First-principles data

We ran PBEsol on Ga8Ru3Sc3Zn (R3m) (intermediate pair) (remark: doubtful: the cell, or its vacuum, may be too small for this result) and found that its binding energy Eb of the defect pair (negative for attraction) is 0.291 eV. When a neutral Ni-on-Co antisite in FeCo2PtNi4 (P4mm) (32-atom cell) is calculated with r²SCAN, the density of states within about 0.4 eV of the Fermi energy is 0.823 states/eV per atom, the near-EF spin polarization is -63.64 %, the total magnetic moment per cell is 39.01 μB and the max. atomic spin moment ms is 3.105 μB. When the (010) facet of Pb5Se3Te2 (Immm) (d_slab = 9.4 Å) is calculated with PBEsol, the electron affinity is 3.93 eV. When the (010) facet of BiFeO6Pb2 (C2/m) (d_slab = 5.7 Å) is calculated with PBEsol (remark: not the ground state), the E_surf is 0.45 J m⁻². We ran HSE06 on the (100) facet of CaGa2N4Si (I-42m) (d_slab = 7.4 Å) and found that its E_surf is 2.44 J m⁻². When the (0001) facet of Pd2SnTi2 (R-3m) (d_slab = 9.5 Å) is calculated with PBEsol+DMFT, the largest screened d-shell local moment in the paramagnetic phase is 0.371 μB, the largest unscreened (instantaneous) d-shell local moment is 1.692 μB and the quasi-particle mass in units of the bare band mass is 1.343. When the (001) facet of BaGe3Sr (Cmcm) (d_slab = 4.2 Å) is calculated with rev-vdW-DF2 (remark: doubtful: it includes the strain energy of another functional's geometry), the E_surf is 0.67 J m⁻². We ran PBEsol on the Co_Pt defect (site 2 of 3) in FePt5 (C2/m) (sublattice concentration 1/40) (remark: doubtful: the cells may be in different spin or electronic states, so their differences needn't come from the stated change) and found that its energy of substitution is 0.36 eV. We ran r2SCAN+SOC on the Si_Ge defect (next to 3 Ir) in Ge2IrMg4Rh (P-6m2) (sublattice concentration 1/8) (remark: doubtful: it includes the strain energy of another functional's geometry) and found that its energy of substitution is -0.47 eV. When Co2Ga4Zr3 (C2/m) is calculated with r²SCAN, the formation enthalpy is -0.53 eV atom⁻¹. When the neutral V_P defect (site 1 of 2) in Ga4P3Sb (I-42m) (32-atom simulation cell, with respect to the elemental phases) is calculated with PBEsol, the energy of formation is 3.00 eV. When Zn substituting for In in Pd9In2Sb (P4/mmm) (1 in 8) is calculated with PBEsol, the density of states within about 0.4 eV of the Fermi energy is 0.631 states/eV per atom. When HfSe3TeZr (C2/m) is calculated with HSE06+D3, the average volume per atom is 27.4 Å3/atom. When the (10-10) facet of Ca6NiSb2 (P-62m) (d_slab = 21.4 Å) is calculated with HSE06 (remark: doubtful: it includes the strain energy of another functional's geometry), the E_surf is 0.52 J m⁻². We ran r²SCAN on the neutral H_i defect in Ag3Au8In2 (Cmmm) (periodic cell with 26 atoms) and found that its density of states within about 0.4 eV of the Fermi energy is 0.291 states/eV per atom. We ran HSE06 on the Si_Be defect in B3 BeSe (sublattice concentration 1/27) (remark: doubtful: it includes the strain energy of another functional's geometry) and found that its energy of substitution is 4.52 eV. When Al5Ti (C2/m) is calculated with r²SCAN, the lattice constant a is 5.018 Å, the lattice parameter b is 8.487 Å and the c lattice constant is 4.840 Å. When the Ge_As defect in As2BaO11Ta2 (R-3m) (12.5% Ge-doped) is calculated with r2SCAN+D3(BJ) (remark: doubtful: the cell's symmetry or starting geometry may have kept it from a lower structure), the max. atomic spin moment ms is 0.478 μB. We ran PET-MAD-S 1.6 (machine-learned potential) on Au4BiSbSr4 (P4/m) and found that its formation enthalpy is -0.84 eV atom⁻¹. When a neutral N vacancy (next to 4 In and 2 Y) in Y3ScIn4N8 (Cm) (32-atom cell) is calculated with HSE06, the calculated widest band gap in the vicinity of the Fermi level is 0.230 eV and the calculated E_LUMO − E_HOMO is 0.000 eV. When the (11-20) facet of BaO6RhTa (P312) (d_slab = 10.5 Å) is calculated with HSE06, the electron affinity is 5.22 eV. We ran PBEsol on the (001) facet of Ge2NbSc2Ta (P-4m2) (d_slab = 14.7 Å) and found that its work function Φ is 2.73 eV. When the Ga_B defect (next to 3 As and 1 P) in AsB3In3P5 (P3m1) (sublattice concentration 1/9) is calculated with HSE06 (remark: doubtful: the average over energy may be far from the value at the Fermi level itself, and can even change the other way), the density of states within about 0.4 eV of the Fermi energy is 0.026 states/eV per atom. We ran MS-B86bl on the Ag_Pb defect in HgPbSSe (P3m1) (sublattice concentration 1/9) (remark: doubtful: it includes the strain energy of another functional's geometry) and found that its energy of substitution is 1.47 eV. We ran r²SCAN on the (110) facet of Co4Ir3Pt (P4mm) (d_slab = 3.7 Å) and found that its work function Φ is 5.18 eV. We ran r²SCAN on the (110) facet of Ba4OP2 (Cmce) (d_slab = 9.7 Å) and found that its calculated band gap is 1.21 eV. We ran r²SCAN on the (100) surface of Sc4SiSe3 (I4/mmm) (13.5 Å film) and found that its work function Φ is 3.23 eV. When a 2D form of Cl2Ti (Fmm2) (2 monolayers) is calculated with HSE06+D3, the calculated band gap is 1.39 eV. We ran HSE06+D3(BJ) on the neutral V_Pt defect in HfPtS4 (P-3m1) (24-atom simulation cell, with respect to the elemental phases) (remark: doubtful: it includes the strain energy of another functional's geometry) and found that its energy of formation is 4.28 eV. We ran PET-OMat-S (machine-learned potential) on AgPdSi2Sr (I-4m2) and found that its formation enthalpy is -0.50 eV atom⁻¹. We ran r²SCAN on Cr2InO12Sc3 (Amm2) and found that its average electron effective mass is 1.47 mₑ. We ran r2SCAN+D3(BJ)-ATM on a neutral Br vacancy (next to 1 Cu) in CuZrBr6 (C2) (32-atom cell, from the pure elements) (remark: doubtful: it includes the strain energy of another functional's geometry) and found that its energy of formation is 1.21 eV.